Calculations on C_P in free-standing monolayer phosphorene with dielectric-dependent range-separated hybrid r2SCAN (remark: such values missed their lab check) yield a transition level above valence band (0/-1) of 1.30 eV, a transition level below conduction band (0/-1) of 0.85 eV and a transition level relative to the vacuum level (0/-1) of -4.46 eV.
With DFT-HSE06, we obtain for interstitial Co in alpha-Al2O3 in R-3c (net spin 3 μB at charge +2 and 2 μB at charge +1) a transition level above valence band (+2/+1) of 3.58 eV and a transition level below conduction band (+2/+1) of 4.53 eV.
With G₀W₀@r2SCAN + r2SCAN+rVV10 relaxation energies, we obtain for a nickel dopant on a molybdenum site in molybdenite (moly disulfide) in P63/mmc (remark: less sure for a partly filled d or f shell; a lower state may be missing; not converged with the cell's size; not checked against measurements) a transition level above valence band (0/-1) of 0.52 eV.
With DFT-HSE06, we obtain for a chromium dopant on a zirconium site in m-zirconium(IV) oxide (remark: less sure for a partly filled d or f shell; the host's gap may be too narrow; this method missed its lab check) a transition level above valence band (+2/+1) of 0.50 eV, a transition level below conduction band (+2/+1) of 4.77 eV, a transition level above valence band (+1/0) of 0.95 eV, a transition level below conduction band (+1/0) of 4.32 eV, a transition level above valence band (0/-1) of 1.53 eV and a transition level below conduction band (0/-1) of 3.73 eV.
With DFT-r2SCAN, we obtain for a rhodium dopant on a zinc site in zinc monoxide (spin state with total moment 2 μB for defect charge +1 and 3 μB for defect charge 0) (remark: this method missed its lab check) a transition level above valence band (+1/0) of 0.61 eV and a transition level below conduction band (+1/0) of 0.65 eV.
With DD-r2SCAN, we obtain for the vacancy-vacancy pair (V_{Ga}–V_{N}) in gallium mononitride (spin state with total moment 0 μB for defect charge 0 and 1 μB for defect charge -1) a transition level above valence band (0/-1) of 1.71 eV and a transition level below conduction band (0/-1) of 1.98 eV.
Calculations on P on O's site in α-quartz GeO2 in P3121 with DD-RSH-CAM (remark: the host's gap may be too wide; this method missed its lab check) yield a transition level above valence band (+3/+1) of 4.32 eV, a transition level below conduction band (+3/+1) of 4.35 eV, a transition level above valence band (+1/0) of 4.74 eV, a transition level below conduction band (+1/0) of 3.93 eV, a transition level above valence band (0/-1) of 6.16 eV and a transition level below conduction band (0/-1) of 2.51 eV.
Calculations on an interstitial rhodium atom in 4H-carborundum (spin state with total moment 1 μB for defect charge +2 and 2 μB for defect charge +1) with HISS (remark: the spin is unsure; this method missed its lab check) yield a transition level above valence band (+2/+1) of 1.32 eV and a transition level below conduction band (+2/+1) of 2.36 eV.
With r2SCAN+rVV10 + spin-orbit coupling, we obtain for oxygen interstitial embedded in the layer of an unsupported 2H-MoTe2 monolayer (remark: such values missed their lab check) a transition level above valence band (+1/0) of -0.28 eV, a transition level below conduction band (+1/0) of 1.32 eV, a transition level relative to the vacuum level (+1/0) of -5.23 eV, a transition level above valence band (0/-1) of 1.23 eV, a transition level below conduction band (0/-1) of -0.19 eV and a transition level relative to the vacuum level (0/-1) of -3.71 eV.
Calculations on a gallium dopant on a zirconium site in ordered Hf0.5Zr0.5O2 in P-1 (chemically ordered alloy) with r2SCAN with HSE06 band edges + a polaron self-interaction correction (remark: a charge may not be stable; the host's gap may be too narrow; the carriers probably lie mostly on the host's atoms; this method missed its lab check) yield a transition level above valence band (+1/0) of 0.93 eV, a transition level below conduction band (+1/0) of 4.45 eV, a transition level above valence band (0/-1) of 1.05 eV and a transition level below conduction band (0/-1) of 4.33 eV.
With DFT-HSE06, we obtain for substitutional gold in germanium (remark: an unsure finite-size correction; spin-orbit coupling matters here, and is left out; less sure for a partly filled d or f shell; a charge may not be stable; this method missed its lab check) a transition level above valence band (+1/0) of 0.08 eV and a transition level below conduction band (+1/0) of 0.68 eV. Measurements on Ge (Fd-3m) find a defect level above the valence band of 0.044 eV (for Au, substitutional, donor, +/0 transition, DLTS) and a defect level below the conduction band of 0.71 eV (for Au, donor, level E1).
Calculations on interstitial Co in monoclinic HfO2 in P21/c (net spin 1 μB at charge -2 and 0 μB at charge -3) with HISS (remark: one charge is never the lowest (negative U); may be a broken-symmetry spin state; this method missed its lab check) yield a transition level above valence band (-2/-3) of 6.27 eV and a transition level below conduction band (-2/-3) of 0.31 eV.